Computed values

Q: What does r2SCAN+rVV10 give for the orthorhombic AlGaInSb3(001) surface (Imm2) (a half-occupied layer of In termination above Sb and Ga, from the bulk band edges)?
A: The E_vac − E_VBM is 4.39 eV.

Q: What does r2SCAN+rVV10 give for the monoclinic CuZnO3H3Cl(001) surface (P21/m) (Cl termination above 3 H)?
A: The mean of the two principal surface stresses (tension positive) is 0.0 N/m.